Relaxed structures from a DFT study of these cases:
- N on Si's site with added H near the interface of pseudomorphic Si0.75Ge0.25 on Si(001)
- N on Si's site near the interface of pseudomorphic Si0.75Ge0.25 on Si(001)

They can include metastable forms and reference structures, such as a clean host or a free molecule. Learned potentials proposed many of the starting structures, and made any amorphous part.

A periodic cell (Ge30HNSi209, charge +1, net moment 1 μB), relaxed in r2SCAN:
241
Lattice="12.174 0 0 0 12.174 0 0 0 32.9198" pbc="T T T"
Si 7.955 0.62 0.671
Si 11.59 1.865 0.679
Si 3.062 3.041 0.699
Si 6.714 4.307 0.685
Ge 10.382 5.484 0.715
Si 1.859 6.692 0.702
Si 5.503 7.935 0.694
Ge 9.159 9.145 0.711
Ge 0.659 10.317 0.682
Si 4.308 11.571 0.696
Ge 0.031 0.035 2.077
Si 3.682 1.221 2.066
Ge 7.33 2.456 2.075
Si 10.991 3.639 2.104
Si 2.425 4.857 2.057
Si 6.13 6.124 2.055
Si 9.775 7.319 2.119
Si 1.251 8.488 2.102
Si 4.88 9.747 2.077
Si 8.498 10.995 2.076
Ge 4.27 5.502 3.433
Si 7.934 6.719 3.438
Si 1.885 0.613 3.457
Si 5.489 1.804 3.452
Si 9.182 3.036 3.473
Si 0.625 4.278 3.46
Si 11.604 7.9 3.476
Si 3.062 9.14 3.459
Si 6.694 10.363 3.451
Ge 10.329 11.574 3.492
Si 6.097 0.009 4.836
Si 3.622 7.323 4.839
Si 7.308 8.528 4.79
Si 10.984 9.715 4.829
Si 2.475 10.977 4.821
Si 9.729 1.248 4.892
Ge 1.222 2.435 4.866
Ge 4.879 3.63 4.873
Ge 8.542 4.883 4.854
Si 0.016 6.08 4.858
Si 7.896 0.64 6.223
Si 1.834 6.683 6.226
Ge 5.492 7.885 6.202
Ge 9.147 9.083 6.205
Ge 0.631 10.367 6.223
Si 4.27 11.615 6.199
Si 11.545 1.825 6.268
Si 3.041 3.047 6.282
Si 6.716 4.252 6.262
Si 10.392 5.465 6.253
Si 12.171 0.026 7.645
Si 3.655 1.223 7.622
Si 7.303 2.438 7.624
Si 10.958 3.649 7.641
Si 2.429 4.875 7.626
Si 6.08 6.053 7.627
Si 9.721 7.249 7.622
Si 1.208 8.499 7.587
Ge 4.879 9.784 7.601
Ge 8.536 10.976 7.62
Si 1.831 0.625 8.993
Si 5.475 1.847 8.983
Si 9.125 3.026 9.001
Si 0.612 4.26 9.004
Si 4.261 5.438 8.991
Si 7.904 6.643 8.979
Ge 11.555 7.91 9.008
Ge 3.006 9.138 9.005
Si 6.708 10.346 9.005
Si 10.374 11.57 9.028
Ge 6.103 0.018 10.382
Si 9.719 1.207 10.376
Si 1.238 2.447 10.368
Si 4.856 3.637 10.388
Si 8.476 4.837 10.363
Si 0.014 6.068 10.392
Ge 3.646 7.26 10.413
Ge 7.3 8.494 10.386
Si 10.939 9.755 10.418
Si 2.365 10.981 10.38
Ge 10.31 5.497 11.745
Si 7.936 0.615 11.793
Ge 11.575 1.79 11.756
Si 3.033 3.043 11.765
Si 6.676 4.244 11.761
Si 1.797 6.662 11.8
Si 5.483 7.857 11.803
Si 9.124 9.147 11.787
Si 0.595 10.334 11.775
Ge 4.208 11.568 11.768
Si 7.297 2.439 13.137
Si 1.215 8.513 13.132
Si 3.59 1.23 13.158
Ge 10.927 3.649 13.194
Si 2.425 4.85 13.16
Si 6.067 6.043 13.172
Si 9.674 7.323 13.151
Ge 4.852 9.699 13.186
Si 8.504 10.958 13.162
Si 12.161 12.127 13.172
Si 1.806 0.562 14.529
Ge 5.453 1.816 14.538
Si 0.626 4.24 14.536
Si 4.236 5.45 14.549
Si 7.879 6.684 14.535
Ge 11.532 7.931 14.518
Si 10.329 11.543 14.525
Si 9.061 3.056 14.556
Si 2.995 9.089 14.56
Si 6.7 10.343 14.555
Ge 9.689 1.203 15.926
Ge 1.202 2.403 15.938
Si 8.456 4.872 15.928
Ge 12.156 6.055 15.936
Si 3.622 7.275 15.916
Si 7.271 8.506 15.905
Si 10.914 9.758 15.93
Si 2.399 10.927 15.909
Si 6.049 12.136 15.93
Si 4.829 3.648 15.954
Si 7.844 0.578 17.309
Si 11.533 1.804 17.33
Si 3.038 3.012 17.349
Si 6.639 4.268 17.32
Si 10.284 5.44 17.291
Si 1.828 6.678 17.317
Si 5.445 7.901 17.275
Si 9.087 9.117 17.271
Si 0.577 10.339 17.285
Si 4.216 11.54 17.281
Si 9.673 7.281 18.62
Si 4.827 9.723 18.638
Si 3.605 1.154 18.702
Si 7.251 2.419 18.657
Si 10.906 3.632 18.664
Si 2.403 4.852 18.685
Si 5.999 6.097 18.691
Si 1.178 8.509 18.65
Si 8.474 10.929 18.654
Si 12.148 12.148 18.678
Si 5.434 1.819 20.032
Si 9.088 3.006 20.017
Si 0.571 4.224 20.016
Si 7.861 6.685 20.009
Si 11.5 7.874 19.968
Si 3.01 9.123 20.009
Si 6.643 10.337 20.007
Si 10.309 11.536 20.007
Si 1.78 0.522 20.102
Si 4.165 5.518 20.102
Si 12.097 6.057 21.34
Si 10.884 9.684 21.339
Si 9.717 1.182 21.377
Si 1.191 2.409 21.389
Si 4.819 3.66 21.387
Si 8.463 4.839 21.352
Si 7.223 8.508 21.362
Si 6.045 12.163 21.38
Si 3.493 7.37 21.486
Si 2.359 10.822 21.491
Si 7.89 0.586 22.734
Si 11.58 1.701 22.74
Si 2.981 3.138 22.749
Si 6.657 4.256 22.734
Si 10.301 5.404 22.699
Si 9.065 9.094 22.702
Si 1.515 6.941 22.823
Si 5.414 7.935 22.754
Si 0.515 9.956 22.822
Si 4.221 11.577 22.758
N 0.591 8.306 23.621
Si 9.703 7.259 24.033
Si 3.63 1.276 24.09
Si 7.299 2.431 24.084
Si 10.968 3.583 24.072
Si 2.351 5.036 24.091
Si 6.066 6.1 24.084
Si 4.955 9.799 24.125
Si 8.561 10.949 24.084
Si 0.056 11.99 24.091
H 2.132 8.853 24.807
Si 11.698 7.949 25.066
Si 1.845 0.585 25.448
Si 5.479 1.838 25.447
Si 9.137 3.035 25.438
Si 0.608 4.249 25.439
Si 4.244 5.515 25.445
Si 7.909 6.691 25.439
Si 10.378 11.569 25.447
Si 6.772 10.374 25.471
Si 3.288 9.226 25.635
Si 0.072 6.187 26.654
Si 11.093 9.694 26.658
Si 6.123 0.027 26.816
Si 9.768 1.226 26.804
Si 1.237 2.429 26.793
Si 4.879 3.677 26.791
Si 8.548 4.877 26.79
Si 7.364 8.527 26.806
Si 3.759 7.316 26.877
Si 2.528 11.03 26.887
Si 10.415 5.548 28.074
Si 1.861 6.725 28.128
Si 9.252 9.114 28.087
Si 0.659 10.353 28.133
Si 7.953 0.623 28.167
Si 11.595 1.843 28.16
Si 3.068 3.053 28.157
Si 6.721 4.272 28.156
Si 5.575 7.917 28.213
Si 4.337 11.619 28.23
Si 0.034 0.005 29.502
Si 7.333 2.452 29.524
Si 11.003 3.709 29.476
Si 2.455 4.894 29.498
Si 9.786 7.313 29.498
Si 1.257 8.539 29.51
Si 4.926 9.751 29.539
Si 8.596 10.946 29.475
Si 3.698 1.265 29.56
Si 6.139 6.082 29.55
Si 1.858 0.617 30.879
Si 5.522 1.858 30.915
Si 9.174 3.081 30.854
Si 0.646 4.282 30.87
Si 4.283 5.492 30.881
Si 7.966 6.705 30.882
Si 11.605 7.92 30.864
Si 3.09 9.135 30.879
Si 6.767 10.354 30.868
Si 10.39 11.583 30.867
Si 6.135 0.006 32.241
Si 9.776 1.245 32.225
Si 1.241 2.45 32.236
Si 8.54 4.88 32.238
Si 0.049 6.11 32.236
Si 7.319 8.524 32.236
Si 10.984 9.747 32.21
Si 2.501 10.971 32.23
Si 4.885 3.679 32.267
Si 3.678 7.314 32.257

A periodic cell (Ge30HNSi209, charge -2), relaxed in r2SCAN:
241
Lattice="12.174 0 0 0 12.174 0 0 0 32.9198" pbc="T T T"
Si 7.909 0.635 0.67
Si 11.553 1.887 0.686
Si 3.032 3.067 0.707
Si 6.674 4.316 0.678
Ge 10.325 5.507 0.695
Si 1.821 6.714 0.703
Si 5.466 7.954 0.697
Ge 9.112 9.161 0.703
Ge 0.623 10.336 0.686
Si 4.265 11.594 0.709
Si 6.1 6.134 2.049
Ge 0.004 0.053 2.082
Si 3.653 1.243 2.074
Ge 7.301 2.47 2.075
Si 10.955 3.664 2.096
Si 2.399 4.879 2.06
Si 9.74 7.334 2.113
Si 1.224 8.505 2.106
Si 4.853 9.763 2.083
Si 8.468 11.008 2.075
Ge 4.246 5.516 3.436
Si 7.906 6.728 3.434
Si 1.86 0.629 3.462
Si 5.465 1.817 3.457
Si 9.157 3.047 3.472
Si 0.594 4.296 3.454
Si 11.574 7.91 3.472
Si 3.038 9.154 3.464
Si 6.671 10.373 3.455
Ge 10.302 11.585 3.492
Si 6.085 0.019 4.835
Si 3.609 7.334 4.841
Si 7.294 8.532 4.787
Si 10.969 9.723 4.826
Si 2.463 10.989 4.821
Si 9.717 1.258 4.889
Ge 1.204 2.451 4.864
Ge 4.865 3.641 4.875
Ge 8.526 4.892 4.852
Si 12.172 6.091 4.855
Si 7.888 0.646 6.222
Si 1.821 6.688 6.224
Ge 5.481 7.891 6.206
Ge 9.136 9.085 6.204
Ge 0.621 10.373 6.222
Si 4.262 11.622 6.2
Si 11.535 1.832 6.269
Si 3.029 3.056 6.283
Si 6.705 4.258 6.265
Si 10.379 5.47 6.253
Si 0 0.03 7.644
Si 3.657 1.229 7.62
Si 7.304 2.441 7.622
Si 10.958 3.652 7.641
Si 2.429 4.88 7.626
Si 6.079 6.055 7.628
Si 9.72 7.25 7.623
Si 1.209 8.5 7.584
Ge 4.882 9.789 7.602
Ge 8.538 10.978 7.617
Si 1.838 0.624 8.992
Si 5.48 1.85 8.983
Si 9.129 3.025 8.999
Si 0.617 4.259 9.005
Si 4.264 5.439 8.993
Si 7.905 6.642 8.98
Ge 11.559 7.907 9.005
Ge 3.009 9.136 9.002
Si 6.713 10.348 9.006
Si 10.379 11.569 9.025
Ge 6.122 0.019 10.381
Si 9.736 1.203 10.371
Si 1.26 2.443 10.364
Si 4.871 3.636 10.389
Si 8.489 4.833 10.361
Si 0.029 6.065 10.39
Ge 3.661 7.259 10.416
Ge 7.313 8.491 10.383
Si 10.954 9.751 10.412
Si 2.383 10.976 10.377
Ge 11.6 1.777 11.748
Ge 10.326 5.489 11.743
Si 7.96 0.611 11.793
Si 3.055 3.035 11.771
Si 6.696 4.238 11.765
Si 1.814 6.652 11.801
Si 5.502 7.854 11.808
Si 9.141 9.141 11.781
Si 0.615 10.321 11.77
Ge 4.229 11.559 11.769
Si 7.333 2.431 13.138
Si 9.701 7.317 13.147
Si 1.246 8.503 13.13
Si 3.625 1.216 13.159
Ge 10.967 3.634 13.182
Si 2.454 4.841 13.162
Si 6.099 6.037 13.173
Ge 4.888 9.693 13.194
Si 8.533 10.946 13.157
Si 0.02 12.109 13.164
Si 1.84 0.537 14.521
Ge 5.496 1.791 14.542
Si 9.111 3.041 14.546
Si 0.657 4.225 14.535
Si 4.27 5.439 14.546
Si 7.914 6.68 14.538
Ge 11.562 7.918 14.516
Si 10.363 11.518 14.516
Si 3.028 9.077 14.559
Si 6.743 10.333 14.565
Ge 9.727 1.174 15.91
Ge 1.235 2.372 15.924
Si 4.878 3.63 15.941
Si 8.534 4.861 15.909
Ge 0.027 6.043 15.937
Si 3.666 7.264 15.917
Si 7.324 8.5 15.922
Si 10.956 9.739 15.933
Si 2.441 10.909 15.914
Si 6.108 12.118 15.955
Si 7.919 0.546 17.339
Si 11.564 1.762 17.315
Si 3.079 2.978 17.319
Si 6.724 4.229 17.27
Si 10.338 5.44 17.311
Si 1.873 6.666 17.315
Si 5.49 7.89 17.28
Si 9.147 9.1 17.298
Si 0.619 10.316 17.29
Si 4.262 11.516 17.288
Si 10.945 3.589 18.635
Si 2.459 4.814 18.643
Si 6.125 6.052 18.62
Si 3.648 1.134 18.696
Si 7.318 2.404 18.652
Si 9.76 7.285 18.672
Si 1.236 8.493 18.661
Si 4.87 9.705 18.663
Si 8.568 10.901 18.708
Si 0.011 12.117 18.681
Si 5.495 1.783 20.01
Si 9.139 3.009 20.027
Si 0.615 4.165 19.957
Si 4.313 5.411 19.963
Si 7.921 6.678 20.018
Si 11.596 7.88 20.039
Si 3.048 9.09 20.043
Si 6.704 10.315 20.019
Si 1.815 0.49 20.089
Si 10.416 11.49 20.099
Si 0.008 5.978 21.292
Si 3.711 7.222 21.303
Si 9.751 1.182 21.39
Si 1.226 2.376 21.368
Si 4.898 3.613 21.364
Si 8.544 4.86 21.382
Si 7.295 8.5 21.388
Si 6.098 12.144 21.376
Si 11.057 9.663 21.52
Si 2.394 10.826 21.522
Si 1.909 6.443 22.55
Si 7.909 0.6 22.741
Si 11.566 1.831 22.737
Si 3.075 2.964 22.706
Si 6.71 4.26 22.731
Si 10.384 5.496 22.727
Si 5.453 7.896 22.733
Si 9.12 9.132 22.736
Si 4.269 11.539 22.733
Si 0.646 10.218 23.105
H 1.507 7.57 23.404
Si 12.133 0.037 24.14
Si 3.65 1.177 24.096
Si 7.307 2.438 24.092
Si 10.972 3.672 24.092
Si 2.498 4.775 24.054
Si 6.146 6.107 24.086
Si 9.911 7.388 24.082
Si 4.687 9.684 24.087
Si 8.457 10.942 24.104
N 1.01 9.152 24.552
Si 5.464 1.852 25.445
Si 9.131 3.084 25.445
Si 0.634 4.326 25.427
Si 4.275 5.52 25.419
Si 8.013 6.76 25.426
Si 11.816 8.228 25.352
Si 2.658 9.229 25.354
Si 6.574 10.335 25.435
Si 1.795 0.678 25.475
Si 10.28 11.617 25.476
Si 0.068 6.248 26.688
Si 3.522 7.385 26.683
Si 6.059 0.021 26.802
Si 9.713 1.275 26.826
Si 1.208 2.515 26.82
Si 4.864 3.696 26.796
Si 8.532 4.92 26.791
Si 7.284 8.548 26.785
Si 10.934 9.819 26.834
Si 2.391 11.032 26.835
Si 6.692 4.308 28.148
Si 10.388 5.583 28.077
Si 5.398 7.962 28.07
Si 7.884 0.646 28.164
Si 11.557 1.885 28.17
Si 3.046 3.095 28.171
Si 1.824 6.737 28.164
Si 9.099 9.172 28.16
Si 0.58 10.423 28.2
Si 4.241 11.607 28.172
Si 3.639 1.264 29.532
Si 7.283 2.48 29.519
Si 10.963 3.744 29.487
Si 2.43 4.916 29.528
Si 6.03 6.142 29.471
Si 9.724 7.343 29.5
Si 1.206 8.57 29.52
Si 4.852 9.763 29.498
Si 8.508 11.002 29.525
Si 12.16 0.07 29.552
Si 7.873 6.739 30.837
Si 1.822 0.656 30.903
Si 5.466 1.868 30.896
Si 9.126 3.103 30.851
Si 0.607 4.308 30.883
Si 4.25 5.521 30.889
Si 11.549 7.947 30.867
Si 3.041 9.161 30.881
Si 6.675 10.377 30.869
Si 10.333 11.619 30.889
Si 6.076 0.027 32.243
Si 9.732 1.277 32.239
Si 8.471 4.91 32.207
Si 0.007 6.135 32.237
Si 7.267 8.545 32.223
Si 10.943 9.772 32.213
Si 2.466 10.995 32.236
Si 1.209 2.482 32.254
Si 4.847 3.691 32.256
Si 3.64 7.339 32.261

A periodic cell (Ge30HNSi209, charge -2), relaxed in r2SCAN:
241
Lattice="12.174 0 0 0 12.174 0 0 0 32.9198" pbc="T T T"
Si 7.928 0.581 0.678
Si 11.576 1.832 0.691
Si 3.055 3.012 0.706
Si 6.692 4.262 0.674
Ge 10.354 5.459 0.711
Si 1.841 6.668 0.706
Si 5.485 7.911 0.697
Ge 9.131 9.12 0.705
Ge 0.643 10.291 0.686
Si 4.292 11.546 0.7
Si 6.115 6.089 2.042
Ge 0.026 0.008 2.089
Si 3.677 1.196 2.074
Ge 7.325 2.428 2.076
Si 10.981 3.618 2.102
Si 2.42 4.834 2.057
Si 9.757 7.297 2.117
Si 1.241 8.465 2.108
Si 4.87 9.725 2.082
Si 8.483 10.964 2.084
Ge 4.259 5.493 3.434
Si 7.915 6.701 3.432
Si 1.878 0.603 3.464
Si 5.481 1.793 3.458
Si 9.174 3.023 3.474
Si 0.614 4.269 3.456
Si 11.586 7.889 3.475
Si 3.05 9.132 3.464
Si 6.681 10.347 3.459
Ge 10.315 11.562 3.497
Si 6.098 0 4.839
Si 3.619 7.316 4.84
Si 7.302 8.511 4.788
Si 10.98 9.705 4.83
Si 2.476 10.97 4.825
Si 9.73 1.24 4.892
Ge 1.22 2.43 4.867
Ge 4.878 3.623 4.874
Ge 8.539 4.874 4.851
Si 0.011 6.073 4.855
Si 7.896 0.646 6.224
Si 1.827 6.689 6.225
Ge 5.485 7.89 6.208
Ge 9.139 9.084 6.205
Ge 0.626 10.374 6.225
Si 4.268 11.622 6.204
Si 11.542 1.832 6.272
Si 3.037 3.056 6.285
Si 6.712 4.259 6.266
Si 10.386 5.471 6.253
Si 0.004 0.036 7.648
Si 3.661 1.234 7.623
Si 7.309 2.447 7.623
Si 10.962 3.658 7.641
Si 2.432 4.886 7.625
Si 6.085 6.061 7.63
Si 9.726 7.256 7.624
Si 1.214 8.506 7.586
Ge 4.888 9.795 7.604
Ge 8.544 10.985 7.618
Si 1.836 0.648 8.995
Si 5.48 1.872 8.985
Si 9.128 3.048 9.002
Si 0.614 4.284 9.004
Si 4.263 5.462 8.991
Si 7.907 6.667 8.982
Ge 11.557 7.934 9.007
Ge 3.008 9.163 9.004
Si 6.714 10.374 9.008
Si 10.378 11.593 9.031
Ge 6.12 0.048 10.385
Si 9.732 1.232 10.376
Si 1.251 2.474 10.365
Si 4.867 3.665 10.387
Si 8.486 4.862 10.361
Si 0.025 6.095 10.389
Ge 3.661 7.288 10.412
Ge 7.318 8.526 10.385
Si 10.953 9.781 10.419
Si 2.38 11.007 10.382
Ge 10.318 5.538 11.742
Si 7.95 0.657 11.8
Ge 11.587 1.828 11.758
Si 3.041 3.086 11.764
Si 6.686 4.284 11.762
Si 1.807 6.704 11.796
Si 5.499 7.903 11.8
Si 9.138 9.19 11.793
Si 0.607 10.373 11.779
Ge 4.221 11.608 11.774
Si 7.316 2.484 13.14
Si 1.238 8.554 13.132
Si 3.605 1.275 13.154
Ge 10.947 3.693 13.19
Si 2.443 4.899 13.153
Si 6.096 6.094 13.163
Si 9.694 7.365 13.154
Ge 4.88 9.74 13.19
Si 8.53 11.004 13.171
Si 0.009 12.167 13.175
Si 1.825 0.614 14.531
Ge 5.463 1.873 14.535
Si 0.642 4.303 14.527
Si 4.259 5.525 14.527
Si 7.901 6.737 14.542
Ge 11.551 7.984 14.52
Si 10.353 11.604 14.539
Si 9.079 3.12 14.555
Si 3.017 9.143 14.56
Si 6.729 10.39 14.564
Si 6.069 0.015 15.924
Ge 9.717 1.28 15.932
Ge 1.229 2.47 15.926
Si 4.867 3.738 15.924
Si 8.495 4.931 15.94
Ge 0.015 6.113 15.942
Si 3.651 7.335 15.919
Si 7.308 8.554 15.924
Si 10.941 9.81 15.936
Si 2.429 10.979 15.912
Si 7.857 0.651 17.296
Si 11.559 1.914 17.336
Si 3.074 3.128 17.302
Si 6.666 4.333 17.314
Si 10.322 5.515 17.313
Si 1.857 6.753 17.323
Si 5.472 7.958 17.287
Si 9.128 9.168 17.294
Si 0.603 10.403 17.287
Si 4.246 11.59 17.29
Si 12.164 0.062 18.638
Si 3.67 1.285 18.618
Si 8.481 11.002 18.631
Si 7.284 2.487 18.654
Si 10.967 3.74 18.716
Si 2.438 4.931 18.689
Si 6.04 6.151 18.699
Si 9.742 7.345 18.671
Si 1.214 8.578 18.663
Si 4.852 9.764 18.668
Si 1.83 0.722 19.952
Si 5.47 1.867 20.025
Si 9.114 3.091 20.015
Si 7.904 6.737 20.018
Si 11.57 7.97 20.039
Si 3.024 9.179 20.046
Si 6.688 10.374 20.022
Si 10.305 11.643 19.958
Si 0.63 4.396 20.097
Si 4.204 5.563 20.104
Si 10.9 9.833 21.3
Si 2.436 11.083 21.291
Si 6.069 0.019 21.384
Si 9.715 1.262 21.364
Si 1.213 2.504 21.37
Si 4.862 3.693 21.391
Si 8.515 4.909 21.377
Si 7.314 8.55 21.39
Si 0.05 6.236 21.523
Si 3.557 7.39 21.523
Si 0.532 10.615 22.543
Si 7.905 0.615 22.732
Si 11.538 1.916 22.708
Si 3.047 3.052 22.74
Si 6.705 4.276 22.742
Si 10.347 5.519 22.731
Si 5.493 7.922 22.739
Si 9.161 9.157 22.732
Si 4.231 11.562 22.73
Si 1.796 6.843 23.109
H 0.935 9.48 23.387
Si 12.115 0.102 24.055
Si 3.641 1.21 24.094
Si 7.309 2.436 24.093
Si 10.963 3.704 24.096
Si 2.478 4.846 24.141
Si 6.156 6.108 24.104
Si 9.926 7.37 24.091
Si 4.702 9.667 24.084
Si 8.467 10.942 24.09
N 1.43 7.91 24.555
Si 1.805 0.558 25.427
Si 5.484 1.794 25.447
Si 9.151 3.026 25.446
Si 8.041 6.717 25.436
Si 11.956 7.832 25.36
Si 2.799 8.83 25.352
Si 6.602 10.293 25.429
Si 10.34 11.533 25.423
Si 0.645 4.207 25.477
Si 4.335 5.439 25.474
Si 11.089 9.669 26.691
Si 2.372 10.809 26.687
Si 9.752 1.182 26.801
Si 1.232 2.37 26.82
Si 4.901 3.605 26.823
Si 8.551 4.854 26.803
Si 0.048 6.025 26.839
Si 3.681 7.237 26.832
Si 7.333 8.502 26.787
Si 6.079 12.129 26.794
Si 7.918 0.569 28.149
Si 9.215 9.093 28.08
Si 4.223 11.469 28.081
Si 11.573 1.792 28.175
Si 3.061 3.002 28.168
Si 6.725 4.231 28.167
Si 10.37 5.445 28.17
Si 1.864 6.637 28.201
Si 5.517 7.881 28.157
Si 0.62 10.324 28.165
Si 3.65 1.141 29.484
Si 7.321 2.393 29.52
Si 10.974 3.621 29.538
Si 6.097 6.051 29.524
Si 9.757 7.284 29.502
Si 1.24 8.491 29.521
Si 4.886 9.703 29.499
Si 8.573 10.911 29.48
Si 0.016 12.144 29.53
Si 2.46 4.816 29.553
Si 6.726 10.321 30.845
Si 1.843 0.579 30.887
Si 5.479 1.776 30.862
Si 9.139 3.011 30.89
Si 0.628 4.23 30.902
Si 4.28 5.447 30.903
Si 7.925 6.68 30.867
Si 11.58 7.885 30.87
Si 3.072 9.098 30.88
Si 10.364 11.545 30.879
Si 4.873 3.605 32.246
Si 8.511 4.846 32.225
Si 0.031 6.074 32.242
Si 7.289 8.496 32.224
Si 10.968 9.71 32.214
Si 2.491 10.932 32.234
Si 6.114 12.138 32.231
Si 9.758 1.191 32.253
Si 1.236 2.404 32.256
Si 3.664 7.278 32.262
